Calculated properties

HSE06 predicts that Si_Ge substitutional impurity at the TiGe<sub>2</sub>(010)∥Ge(001) interface (1.24 x 10^14 cm^-2) (remark: an idealized interface; the same calculation in r2SCAN failed its lab check) has a shift of the electron barrier (doped less clean) of -0.01 eV. r2SCAN+rVV10 gives the cubic SiC<sub>2</sub>N<sub>4</sub>(100)/monoclinic Ag<sub>2</sub>SiS<sub>3</sub>(001) interface a work of separation of 0.36 J/m², a shortest distance across of 2.23 Å and an interface dipole of 1.50 eV. r2SCAN+rVV10 with dielectric-dependent hybrid r2SCAN band edges predicts that a tetragonal CdZnTe<sub>2</sub>(001) [zincblende (100)]/tetragonal CdSnAs<sub>2</sub>(100) stack, lattice match 3 (remark: not checked against measurements) has a valence offset (film less substrate) of -0.09 eV and a conduction offset (film less substrate) of 1.53 eV. r2SCAN gives CoSi on Si(111) an interface energy of 1.52 J/m². r2SCAN gives Ir3W on amorphous Al2O3 (remark: a learned potential made the glass) a work function of the parted electrode of 4.939 eV and a unrelaxed work of separation of 1.900 J/m². r2SCAN+rVV10 predicts that monolayer MoSe<sub>2</sub>/NiTe<sub>2</sub> has a unrelaxed work of separation of 0.300 J/m², a spacing of 3.52 Å, a work function of the contact of 4.666 eV and a change of vacuum level on adding the sheet of -0.036 eV. r2SCAN gives the Ca<sub>2</sub>Ta<sub>2</sub>O<sub>7</sub>/4H-SiC insulator-semiconductor interface (remark: a learned potential made the glass) an insulator density of 5.414 g/cm³ and an insulator's optical permittivity of 3.303. r2SCAN gives substitutional Zn on the Ga site at the As-terminated ErAs(001)/GaAs(001) interface (0.78 x 10^14 cm^-2) (remark: the Fermi level reaches a band edge; an idealized interface; this method failed its lab check on Si and Ge) a shift of the electron barrier (doped less clean) of 0.01 eV. r2SCAN+rVV10 predicts that the cubic CoSi(111)/cubic LaPd<sub>3</sub>(111) interface has a work of separation of 3.71 J/m², a shortest distance across of 2.42 Å and a contact potential of 1.48 eV. r2SCAN+rVV10 with HSE06 band edges predicts that Bi(0001) on LaPO<sub>4</sub>(010) has an electron barrier of 3.81 eV. HSE06 with spin–orbit coupling gives In0.5625Al0.4375As0.5625P0.4375/In0.875Al0.125P on InP(001) an electron barrier from the first layer into the second of -0.158 eV, a hole barrier from the first layer into the second of 0.117 eV, a calculated first layer's gap of 1.614 eV and a calculated second layer's gap of 1.573 eV. r2SCAN with HSE06 band edges predicts that Pt3Zn on 3C-SiC(001) (remark: this method failed its lab check) has an electron barrier of 0.72 eV and a hole barrier of 1.50 eV.